First-principles data

LaIrSi3 [I4mm] by PBEsol => density of states within about 0.2 eV of the Fermi energy 0.297 states/eV per atom
TiMoS2Te2 [P3m1] by r²SCAN+D3(BJ) => density of states within about 0.2 eV of the Fermi energy 0.285 states/eV per atom